Calculated properties

rhombohedral ScInSe₂ (R3m), (112̄0) surface plane, 9.6-Å-thick slab by r²SCAN+SOC (remark: doubtful: it includes the strain energy of another functional's geometry) => surface energy 0.50 J/m²
tetragonal LaPtRhGe₂ (P4/nmm) by MACE-MPA-0 (machine-learned potential) (remark: without LO-TO splitting) => highest zone-center phonon frequency 201 cm⁻¹
cubic TiCo (Pm3̄m) by GAM => density of states within about 0.4 eV of the Fermi level 0.978 states/eV per atom, spin polarisation near the Fermi level 35.85 %, largest spin moment on one atom 1.109 μB
tetragonal TiMnFe₂Ir₂Al₂ (P4̄m2), substitutional Ga on the Fe site (Ga_Fe), sublattice concentration 1/8 by DFT-PBEsol => lattice constant a 4.163 Å, lattice constant c 5.918 Å, mean distance from the doped site to its 14 nearest neighbours 2.753 Å, change in volume per atom 1.476 %
Ca4Cd3Ag (Im-3m) by r²SCAN+SOC (remark: doubtful: it includes the strain energy of another functional's geometry) => energy of mixing from CaAg and CaCd in the Pm-3m structure 13.21 meV/atom
orthorhombic Sc₃CAs (Cmcm), substitutional La on the Sc site (La_Sc) (14-fold site), La doping level: 16.7% by vdW-DF-cx => density of states within about 0.4 eV of the Fermi level 0.810 states/eV per atom
rhombohedral HgMnO₃ (R3̄), neutral O vacancy defect (Vac_O), 40 atoms per supercell by DFT-r2SCAN => net spin moment of the cell 0.000 μB, largest spin moment on one atom 2.673 μB
Ta4W5 (I4/mmm) by EAM (force field) (remark: without LO-TO splitting) => highest zone-center phonon frequency 189 cm⁻¹